Crystal & Space group & Case & Method & Remark & Result \\
\hline
low-density amorphous InGaZnO$_{4}$ (5.53 g/cm³) & - & O atom (bonded to 2 In and 2 Zn at 1.89 to 2.21 Å), defect-free, quenched sample 5 & LAK on r²SCAN geometries & such values missed their lab check; a learned potential made the glass & NQCC C_Q for ¹⁷O 1.62 MHz \\
bare TiN(100) & - & reaction CHO2* → H* + CO2 at a full inhibitor layer of HCOOH (bound by HCOOH → CHO2* + ½ H2; 5.6 per nm²), 1.78 nm² cell & transition-state theory on r²SCAN+rVV10 & this method missed its lab check on layers' densities and losses & k$_{B}$ T² d ln k$_{des}$/dT for the gaseous product at 250 °C 0.68 eV; log10 A (s⁻¹) for desorption of the gaseous product at 250 °C 15.2; common logarithm of k$_{des}$ in s⁻¹ for the volatile product at 250 °C 8.7 \\
amorphous In-Ga-Zn oxide (In:Ga:Zn = 4:1:1) & - & O atom (bonded to 2 In and 1 Ga at 1.87 to 2.12 Å), defect-free, quenched sample 3 & HSE06 on r²SCAN geometries & such values missed their lab check; a learned potential made the glass & NQCC C_Q for ¹⁷O 5.65 MHz \\
non-crystalline In-Ga oxide of metal composition In:Ga = 1:1 & - & O atom (bonded to 4 In; 2.96 Å from the defect) at interstitial H (charge +1; as a hydroxyl; nearest metals In at 2.7 Å, In at 2.7 Å, In at 2.9 Å, Ga at 2.9 Å and In at 3.0 Å) & LAK on r²SCAN geometries & such values missed their lab check; a learned potential made the glass & NQCC C_Q for ¹⁷O 1.23 MHz \\
*NH$_{2}$ + *O → *NH + *OH on Ni(111) & - & - & r²SCAN+rVV10//rev-vdW-DF2 & the same calculation in rev-vdW-DF2 missed its lab check & E$_{act}$ vs. separately adsorbed reactants 0.85 eV \\
H$_{3}$PO$_{4}$-mediated Si–O bond hydrolysis in Si(OSiH$_{3}$)$_{2}$F–OSiH$_{3}$ (SiO$_{2}$ cluster model) in water & - & 3 further explicit waters, etchant at 1 mol/L, associative path & ωB97M-V/SMD//B3LYP-D4 & this method missed its lab check & complexation free energy at 25 °C (reactant complex minus separated reactants) 34.3 kJ mol⁻¹; relative Gibbs energy of TS1 (Si-O formation, 25 °C, separated reactants taken as zero) 60.4 kJ mol⁻¹; Gibbs free energy of the first intermediate (adduct) relative to the separated reactants at 25 °C 48.7 kJ mol⁻¹; Gibbs free energy of the second intermediate (adduct) relative to the separated reactants at 25 °C 63.1 kJ mol⁻¹; Gibbs free energy of the third intermediate (adduct) relative to the separated reactants at 25 °C 67.0 kJ mol⁻¹; ΔG of the product complex vs. separated reactants (25 °C) 42.6 kJ mol⁻¹ \\
gas-phase silyl-transfer TS leading from the reactants Rh(CH$_{2}$CHCH$_{2}$)(CO)$_{2}$ and SiH$_{4}$ to the products Rh(SiH$_{3}$)(CO)$_{2}$ and CH$_{3}$CHCH$_{2}$ & - & singlet path, step 1 of 2 & ωB97X-D3(BJ) & - & distance between the Rh and C atoms whose bond is broken in the reaction 2.16 Å; Mayer bond index of the Rh-C bond that the reaction cleaves 1.70; distance between the H and Si atoms whose bond is broken in the reaction 1.56 Å; Mayer bond index of the H-Si bond that the reaction cleaves 0.70; rhodium–silicon distance for the bond that the reaction forms 2.73 Å; Mayer bond order (MBO) of the Rh–Si bond created during the reaction 0.32 \\
TiF2 adsorbed on Al-terminated γ-TiAl(110) & - & - & optB88-vdW//rev-vdW-DF2 & the same calculation in rev-vdW-DF2 missed its lab check & formation energy w.r.t. Ti(s) + HF(g) + H$_{2}$(g) -4.16 eV \\
the reactant complex of the gas-phase ligand exchange Co(CH2CHCH2)(CO)3 + Al(CH3)2Cl → CoCl(CO)3 + Al(CH2CHCH2)(CH3)2 & - & singlet & PW6B95-D3(BJ)//ωB97X-D3(BJ) & not checked against measurements & relative enthalpy at 298 K (vs. separated reactants) -42.7 kJ mol⁻¹ \\
glassy In$_{2}$O$_{3}$ & - & O atom (bonded to 3 In; to 4 In without the defect; 1.82 Å from the defect) at interstitial H (charge -1; as a hydroxyl; nearest metals In at 2.6 Å, In at 2.7 Å, In at 2.8 Å, In at 2.9 Å and In at 3.0 Å) & r2SCAN & not checked against measurements; a learned potential made the glass; metals trap two of the electrons, and in HSE06 such forms are almost never as stable as charge +1; includes a lasting rearrangement of the glass; without the cell's charged background, about 0.2 eV higher per unit of positive charge; with the core hole its sign may differ & ΔE$_{B}$(O 1s, initial state) with respect to the pristine-film O average -0.29 eV; defect-induced initial-state shift in the O 1s binding energy of the same atom -0.26 eV \\
proton sitting on O at the 180° domain wall parallel to (010) in the polar orthorhombic Pca2₁ phase of ZrO$_{2}$ & - & with the tetragonal pattern reversed and the polar layers in register, which is locally Pbca, charge +1, defect at (0.25, 0.75, 0.25) of the non-polar parent's cell, 3-fold O site, one defect per 54 Å² of wall, wall moving with oxygen crossing the cation plane & PBEsol on r²SCAN+rVV10 geometries & not checked against measurements; uncorrected for its images' field, which can attract the wall & barrier to the wall stepping through the defect in the more favorable direction 0.645 eV; activation energy for the domain wall to step through the defect (harder direction) 0.690 eV; overall energy barrier for the domain wall to pass the defect, easier direction 0.721 eV; overall DW propagation barrier across the defect site (harder direction) 0.739 eV \\
hexagonal GaN & - & Cl$_{i}$ & r2SCAN & - & nearest-neighbor Cl-N distance (charge state +1) 1.70 Å; nearest-neighbor Cl-Ga distance (charge state -1) 2.09 Å \\
adsorbate-free Mo(110) & - & Mo atom (bonded to 6 F) of intact adsorbed MoF6, coverage 0.89 per nm² & r²SCAN ΔSCF on r²SCAN+rVV10 geometries & not checked against measurements; at best metastable, as a reacted form is lower; about the mean of a spin-split line; less sure for a transition metal in a compound & Mo 3d5/2 CLS relative to Mo coordinated to 6 F in an isolated MoF$_{6}$ molecule, with the pre-adsorption surface work function added -9.16 eV; initial-state (IS) shift of the Mo 3d5/2 core-electron binding energy from that of Mo attached to 6 F in gaseous MoF$_{6}$, corrected by adding the adsorbate-free surface's work function -4.65 eV; core-hole screening part of ΔE$_{B}$(Mo 3d5/2) relative to Mo coordinated by 6 F in MoF$_{6}$(g), with the adsorbate-free work function Φ added -4.51 eV \\
lanthanum–silicon co-doped tetragonal Hf$_{0.5}$Zr$_{0.5}$O$_{2}$ (P42/nmc), on 6.25% and 3.12% of cation sites respectively, with 1.56% of O sites vacant as compensation & - & stress-free, one quasi-random Zr15Hf14La2SiO63 cell & PBEsol & the same calculation in r2SCAN+rVV10 missed its lab check & E − E_Pca2_1 -23.0 meV per formula unit \\
gaseous RuH(CO)2 & - & name: dicarbonylhydridoruthenium & ωB97X-D3(BJ) & - & Ru–H distance 1.560 Å; Ru–C distance (center to ligand) 1.933 Å; bond angle ∠(C–Ru–C) 162 degrees; θ_C-Ru-H 81 degrees \\
gaseous AlMe2(SMe) & - & name: (methanethiolato)dimethylaluminium & ωB97M-V//ωB97X-D3(BJ) & - & weight of S-centered 3p orbitals in the vertical-ionization hole orbital 85 %; weight of Al-centered 3p orbitals in the vertical-ionization hole orbital 6 %; weight of H-centered 1s orbitals in the vertical-ionization hole orbital 6 %; √⟨r²⟩ of the orbital emptied upon vertical ionization 1.5 Å \\
C-type Sc$_{2}$O$_{3}$ & - & H$_{i}$, charge +1, atom: O with 1 H at 1.00 Å, 4 Sc at 2.20 to 2.43 Å and 1 O at 2.56 Å, 1.0 Å from the defect & r²SCAN ΔSCF & such values missed their lab check & O 1s core-level binding energy shift from the defect-free crystal 2.38 eV; initial-state O 1s binding-energy shift with respect to the pristine crystal 1.71 eV; screening contribution to the O 1s binding-energy shift with respect to the pristine crystal 0.67 eV \\
a free-standing (110) film of 4 cation layers cut from cubic (fluorite, Fm-3m) CeO2 & - & bare & r²SCAN+rVV10 & not checked against measurements & interlayer spacing between cation layers 1 and 2 (numbered from the surface, averaged over both faces) 1.600 Å; interlayer spacing between cation layers 2 and 3 (numbered from the surface, averaged over both faces) 2.180 Å \\
H-capped Si(110) surface, one H per top-layer Si atom & - & reaction Si-H* + HfCl4 → Si-HfCl3* + HCl (ligand exchange on a hydrogen-ended surface), 1.25 nm² cell & r²SCAN+rVV10 & - & ΔZPE‡ (transition state minus adsorbed state) -0.04 eV; zero-point energy correction to the transition-state energy relative to the separated reactants -0.03 eV; ZPE shift of the initial-state adsorption energy (before reaction) 0.01 eV; zero-point energy correction to the reaction energy from the separated reactants to the separated products -0.04 eV \\
freestanding (110)-oriented tetragonal HfO$_{2}$ (P42/nmc) thin film with a thickness of 6 cation layers & - & indexed on a 3.6 × 3.6 × 5.2 Å cell, with 1 × (O added as a peroxide) on each face per 26 Å² cell & one-shot HSE06 on r²SCAN+rVV10 orbitals and geometries & not checked against measurements; it may have no barrier to the lower form; only metastable & γ$_{surf}$ (mean of both faces, relative to the crystal and free O2 at 0 K) 1.89 J m-2; E$_{form}$ from bulk monoclinic P21/c and free molecular O$_{2}$ at 0 K 667.9 meV per cation \\
single Ta atom on free-standing monolayer 1H-WS$_{2}$ with a V_WS6 vacancy complex (one W and its six S neighbours missing) & - & at the transition state for passing through & r²SCAN+rVV10 & - & absolute out-of-plane displacement from the sheet mid-plane 0.52 Å; Bader charge on the Ta atom 0.84 e; Hirshfeld atomic spin moment, Ta 0.28 μB; total spin magnetic moment 1 μB; minimum Ta–W separation 2.89 Å; deformation energy, E$_{def}$, of the 2D sheet 1.03 eV \\
gaseous WI⁻ & - & quintet, anion of: tungsten monoiodide & ωB97X-D3(BJ) & a ground state's spin is unsure & W–I distance 2.689 Å \\
amorphous SiO2 with 4.1 OH per nm² & - & tetrakis(ethylmethylamido)hafnium adsorbed on a full inhibitor layer of trimethoxy(propyl)silane (bound by Si(nPr)(OMe)3 + H* → SiC5H13O2* + CH4O; 2.8 per nm²), less one molecule per cell,, 1.45 nm² cell & r²SCAN+rVV10 & crowded by its periodic images; one patch of a glass that a learned potential made; the slab has a lower form & closest approach of the molecule's N to any surface H atom 1.75 Å; z(Hf, precursor) − z(top heavy atom, undisturbed layer) -0.5 Å; Bader charge of the adsorbate 0.10 e \\
a 3-layer stack of WSi2N4 in AbBcBbA CaAbAaC AbBcBbA stacking & - & sites lettered from the bottom, anions in capitals & rev-vdW-DF2 & not checked against measurements & valence band maximum with respect to the top-surface vacuum level -5.185 eV; E$_{CBM}$ w.r.t. the vacuum above the top surface -3.276 eV \\
La2Ni2In & Pbam & r2SCAN structure, axes c < a < b & LAK + Boltzmann transport with a constant relaxation time & the same calculation in r2SCAN missed its lab check on Hall coefficients for a constant mean free path; so anisotropic that a polycrystal's value can lie far from the mean & ordinary R$_{H}$ at 295 K (H ∥ a, low-field limit, negative if electron-like) -0.086 ×10⁻¹⁰ m³/C; low-field ordinary Hall constant at 295 K for a field applied along the b direction (positive if hole-like) -2.09 ×10⁻¹⁰ m³/C; low-field ordinary Hall coefficient R$_{H}$ at 295 K for B ∥ c -12.3 ×10⁻¹⁰ m³/C; directional mean of the ordinary Hall coefficient for ω$_{cτ}$ ≪ 1 at 295 K (R$_{H}$ < 0 for electrons) -4.83 ×10⁻¹⁰ m³/C \\
splitting of CH$_{2}$NC* into CH$_{2}$* + CN* on the mixed aluminum/cobalt-terminated CoAl(110) surface & - & - & harmonic transition-state theory on RPBE//rev-vdW-DF2 & the program warned about an electronic state; the barrier may be far too high, as the path may not begin at the reactant's lowest pose & log10(k$_{f}$/s⁻¹) at 200 °C 3.6; log10(k$_{f}$/s⁻¹) at 300 °C 5.1; log10(k$_{f}$/s⁻¹) at 400 °C 6.2; log10 of the reverse rate coefficient in s⁻¹ per surface site at 300 °C, for unit coverages of the reacting species 3.7 \\
Ir(111) with 1.0 Cl/nm² on the terrace & - & etch step *IrCl3 + *Cl → IrCl4(g) (the Ir is an adatom, and takes Cl from the terrace), 1.02 nm² cell & r²SCAN+rVV10 & the open-shell product is less sure & ΔZPE for the step to the separated products -0.02 eV \\
a-Si$_{3}$N$_{4}$ with 4.3 NH$_{2}$/nm² and 4.3 NH/nm² & - & etch step (*N)3Si(NH2) + HF(g) + NH3(g) → (*N)3SiF + NH3(g) + NH3(g) (HF replacing NH2, with NH3 as the proton's relay), at the Si that starts bonded to N at 1.73, N at 1.73, N at 1.79 and N at 1.79 Å, whose 1.73 Å bond breaks, 1.16 nm² cell & r²SCAN+rVV10 & one patch of a glass that a learned potential made; one site of one small amorphous model; the surface is metastable, as it has a lower form & highest occupied level of the slab relative to the vacuum level before reaction -4.52 eV; vacuum-referenced lowest unoccupied eigenvalue of the slab prior to the step -0.78 eV \\
Σ5 (310)[001] symmetric tilt GB in CsCl-type RuAl with Co on Al sites & - & 1.18 solute atoms per nm² & r2SCAN & - & nearest-neighbour Co–Al spacing (minimum) 2.44 Å; nearest-neighbour Co–Ru spacing (minimum) 2.52 Å; net atomic charge of the Co solute from Bader analysis -0.03 e; Δδ$_{n}$ (normal expansion, relative to clean GB) -0.03 Å; cobalt solute magnetic moment 2.03 μB \\
gas-phase dissociative electron attachment e⁻ + SnH3Et → SnH3⁻ + C2H5 & - & - & CCSD(T)//ωB97X-D3(BJ) & not checked against measurements & thermochemical reaction threshold ΔE(0 K) 0.88 eV \\
amorphous InGaZnO_x (In/Ga/Zn molar ratio 5/1/3) & - & Ga atom (with a share of the trapped electrons; neighbours O at 1.87, 1.88 and 1.95 Å; nearest metal Zn at 2.72 Å; 1.56 Å from the defect) at an O vacancy (charge 0; the missing O was bonded to 1 Ga and 2 Zn; nearest metals Ga at 1.6 Å, Zn at 1.7 Å, Zn at 1.8 Å, In at 3.0 Å and Ga at 3.4 Å) & r2SCAN & not checked against measurements; a learned potential made the glass; with the core hole its sign may differ & ΔE$_{B}$(Ga 1s, initial state) with respect to the pristine-film Ga average 0.54 eV; defect-induced initial-state shift in the Ga 1s binding energy of the same atom 0.24 eV \\
Co(CO)$_{4}$* on Co/Si-terminated CoSi$_{2}$(110) & - & - & detailed balance with unit sticking on rev-vdW-DF2 & this method missed its lab check on binding energies; a pose with a barely broken bond is lower; some starts fell apart, so it may be short-lived & lg(k$_{des}$/s⁻¹) at T = 200 °C 0.3; lg(k$_{des}$/s⁻¹) at T = 300 °C 3.6; lg(k$_{des}$/s⁻¹) at T = 400 °C 5.8 \\